{"compound": "cubic cadmium telluride(110)", "system": "11.7 Å slab", "method": "PBE0@PBE", "calculated electronic band gap [eV]": 2.6, "lab value": "bulk CdTe (zinc blende, F-43m): band gap 1.5 eV"}